Computed values

in-diffusion of O at Mo/Si-terminated tetragonal MoSi2(110), adsorbed oxygen at 9.3 atoms per nm² (5 per cell), only the most loosely bound atom leaving the adlayer, from its most favorable surface site to its most favorable site at most 2.15 Å below the surface by rev-vdW-DF2 (remark: not checked against measurements; a whole plane shifted sideways, so it may depend on the slab's size; the highest saddle may be that of a move along the surface; the saddle leads to a state with a displaced host atom; the saddle leads to a state with another adatom moved) -> overall energy barrier without zero-point correction 1.23 eV, zero-point energy correction to the barrier -0.03 eV, prefactor of the rate constant at 300 °C 9.1e+12 s⁻¹
α-AlF3(01-12) plus one AlF3 unit, ligand transfer F* + CCl4 → Cl* + CFCl3, which hands Cl to the added Al atom (originally bonded to 5 F), 1.92 nm² surface cell by r²SCAN+rVV10 (remark: this method missed its lab check on barriers; a higher saddle may lie on the way; includes a rearrangement after desorption; the barrier may be largely the molecule's release from another site; the products lie above the transition state) -> effective barrier including desorption, defined as the largest rise from any state to a later state 1.38 eV
hydroxylated monoclinic HfO2(001), with 7.6 bridging OH per nm², etch step *Hf + *OH + HF(g) + HF(g) → *Hf-F + HF(g) + H2O(g) (HF turning OH into H2O, with a second HF as the proton's relay), 1.06 nm² cell by rev-vdW-DF2//r²SCAN+rVV10 (remark: not checked against measurements; a better way to the gas may need less; no saddle was found; the barrier from the intact adsorbed state is unknown) -> effective barrier including desorption, defined as the largest rise from any state to a later state 1.73 eV
S diffusion toward the bulk at the Si-terminated IrSi(011) surface, b < a < c, S coverage 1.3 nm⁻², from the lowest-energy adsorption site to the lowest-energy site at depth ≤ 2.15 Å by r²SCAN+rVV10 on rescaled rev-vdW-DF2 geometries (remark: not checked against measurements; a whole plane shifted sideways, so it may depend on the slab's size; a lower route may have been missed; the saddle leads to a state with a displaced host atom) -> overall energy barrier without zero-point correction 4.71 eV
Cl-covered Ge(001)-2×1, reaction SiH3(g) + Cl* → SiH3Cl(g) (abstraction by a radical) at a surface Sn atom next to Ge, 2.56 nm² cell by rev-vdW-DF2//r²SCAN+rVV10 (remark: r2SCAN+rVV10 missed its lab check on barriers; no saddle was found) -> energetic span of the reaction path, desorption included (largest rise from any state to a later one) 0.30 eV
LaF3(0001) surface, ligand transfer F* + SiF2Cl2 → Cl* + SiF3Cl, which hands Cl to a top La atom (originally bonded to 9 F), 1.33 nm² surface cell by HSE06-D3(BJ)//r²SCAN+rVV10 (remark: r2SCAN+rVV10 missed its lab check on barriers; a higher saddle may lie on the way; a more strongly bound state lies off this path; other bonds change too) -> effective barrier including desorption, defined as the largest rise from any state to a later state 0.50 eV
fluorine-passivated wurtzite ZnO(10-10) with 11.9 fluorine atoms per nm², ligand transfer F* + Al(CH3)3 → CH3* + AlF(CH3)2, which hands CH3 to a top Zn atom (originally bonded to 4 F and 1 O), 1.34 nm² surface cell by RPBE//r²SCAN+rVV10 (remark: r2SCAN+rVV10 missed its lab check on barriers; a higher saddle may lie on the way; a lower path may exist; a more strongly bound state lies off this path; the saddle may be that of another motion; the surface is metastable, as it has a lower form) -> effective barrier including desorption, defined as the largest rise from any state to a later state 0.37 eV
hydroxylated rutile-SnO2(110) carrying 4.7 terminal OH nm⁻² and 4.7 bridging OH nm⁻², reaction O-H* + Sn(OtBu)4 → O-Sn(OtBu)3* + tBuOH (first ligand exchange), 1.29 nm² surface cell by r²SCAN+rVV10 (remark: this method missed its lab check on barriers; no saddle was found; sensitive to the slab's thickness; the path ends above the lowest product, and the step's own rise may be far lower) -> energetic span of the reaction path, desorption included (largest rise from any state to a later one) 0.77 eV
O diffusion toward the bulk at the W(100) surface, O areal density 1.2 nm⁻², from the energetically preferred site in the top 2.15 Å to that 2.15–4.3 Å below the surface by rev-vdW-DF2 (remark: this method missed its lab check) -> overall energy barrier without zero-point correction 0.62 eV, zero-point energy correction to the barrier 0 eV, prefactor of the rate constant at 300 °C 3.2e+12 s⁻¹
hydroxylated anatase TiO2(001), with 4.7 terminal OH per nm², reaction O-H* + Sn(NMe2)4 → O-Sn(NMe2)3* + HNMe2 (first ligand exchange), 1.28 nm² cell by RPBE//r²SCAN+rVV10 (remark: r2SCAN+rVV10 missed its lab check on barriers; a barrierless path may exist; a higher saddle may lie on the way; other bonds change too; the saddle covers only a later part of the step) -> energetic span of the reaction path, desorption included (largest rise from any state to a later one) 0.19 eV
F-terminated m-ZrO2(-111) (18.0 F nm⁻²), ligand transfer F* + AlCl(CH3)2 → Cl* + AlF(CH3)2, which hands Cl to a top Zr atom (originally bonded to 5 F and 3 O; already with 2 Cl in place of as many F), 1.33 nm² surface cell by HSE06-D3(BJ)//r²SCAN+rVV10 (remark: r2SCAN+rVV10 missed its lab check on barriers; a more strongly bound state lies off this path; the ligand ends on another atom; the starting surface has a lower form; the surface is metastable, as it has a lower form) -> effective barrier including desorption, defined as the largest rise from any state to a later state 1.55 eV
C in-diffusion at the ferromagnetic Ni(111) surface, C areal density 2.1 nm⁻², from the energetically preferred site in the top 2.15 Å to that 2.15–4.3 Å below the surface by rev-vdW-DF2 (remark: this method missed its lab check) -> overall energy barrier without zero-point correction 2.25 eV, zero-point energy correction to the barrier -0.01 eV, prefactor of the rate constant at 300 °C 7.6e+12 s⁻¹
outward migration of nitrogen at Rh(100), 10.4 N/nm² adlayer (6/cell), weakest-bound atom, 2.15–4.3 Å deep → subsurface ≤ 2.15 Å deep, most stable site of each range, rest on the surface by BEEF-vdW on rescaled rev-vdW-DF2 geometries (remark: not checked against measurements; a whole plane shifted sideways, so it may depend on the slab's size) -> overall energy barrier without zero-point correction 0.68 eV
hydroxylated α-cristobalite SiO2(101) with 4.9 single silanols per nm², reaction O-Ru(C5H5)(CO)2* + H2O → O-Ru(OH)(CO)2* + CpH (co-reactant's ligand exchange; following O-H* + RuCpEt(CO)2 → O-Ru(C5H5)(CO)2* + C2H6; the grafted Ru is bonded to one O of the surface), 1.63 nm² surface cell by r²SCAN+rVV10 (remark: this method missed its lab check on barriers; the path ends above the lowest product, and the step's own rise may be far lower) -> energetic span of the reaction path, desorption included (largest rise from any state to a later one) 3.13 eV
bare rutile GeO2(110), etch step *OH + *OH → *O + H2O(g) (H2O forming from OH and a neighbouring OH; once the site has reacted with 2 HCl), 1.07 nm² cell by HSE06-D3(BJ)//r²SCAN+rVV10 (remark: not checked against measurements; a better way to the gas may need less; sensitive to the slab's thickness; the initial surface may have a lower form) -> overall reaction barrier, taken as the greatest climb from any state to a later one on the energy profile including desorption 3.24 eV
fivefold site of GaF3(01-12), ligand transfer F* + TiCl4 → Cl* + TiFCl3, which hands Cl to a top Ga atom (originally bonded to 5 F), 2.01 nm² surface cell by ωB97M-V//r²SCAN+rVV10 (remark: r2SCAN+rVV10 missed its lab check on barriers; a more strongly bound state lies off this path; no saddle was found; the ligand ends on another atom) -> effective barrier including desorption, defined as the largest rise from any state to a later state 1.07 eV